{"formula": "VMo3S7Se", "sg": "Cm", "case": "on the lattice of TaMo3S7Se", "xc": "HSE06+D3(BJ)", "density of states within about 0.4 eV of the Fermi energy [states/eV per atom]": 0.185}
{"formula": "Ge1 Se2", "sg": "Pa3̄", "expt.": "Ge1 Se2 (amorphous): shear modulus = 11 GPa, Young's modulus = 27.5 GPa", "xc": "r2SCAN+rVV10", "density of states within about 0.4 eV of the Fermi energy [states/eV per atom]": 0.334, "arithmetic mean of the Voigt and Reuss shear moduli [GPa]": 8.82, "VRH Young's modulus [GPa]": 24.95, "relative energy vs. the P41212 polymorph [meV/atom]": 190.1, "Poisson's ratio ν_H in the Hill approximation": 0.414, "longitudinal wave velocity of the polycrystalline aggregate [km s⁻¹]": 3.420}
{"formula": "Al1 C4 Hf1 Ta2", "sg": "P1", "xc": "PBEsol", "density of states within about 0.4 eV of the Fermi energy [states/eV per atom]": 0.183, "energy relative to the C2/m ordering [meV/atom]": -4.570}
{"formula": "Mo6 Nb1 Ta5", "sg": "Immm", "case": "(100) in-plane biaxial strain of -4.5%", "xc": "r2SCAN", "density of states within about 0.4 eV of the Fermi energy [states/eV per atom]": 0.636, "elastic strain energy [meV/atom]": 83.26, "average in-plane stress (tensile positive) [GPa]": -19.93}